Simulation summary

| crystal | system | functional | remark | reacting Mo-O distance at the transition state [Å] | reacting Mo-C distance at the transition state [Å] |
|---|---|---|---|---|---|
| amorphous Al2O3 with 7.2 OH per nm² | reaction Mo(CO)6 → Mo(CO)5* + CO at a full inhibitor layer of methanesulfonic acid (bound by MeSO3H + OH* → CH3SO3* + H2O; 3.6 per nm²), 1.11 nm² cell | r2SCAN+rVV10 | an unconfirmed saddle; one patch of a glass that a learned potential made; the slab has a lower form | 3.06 | 2.95 |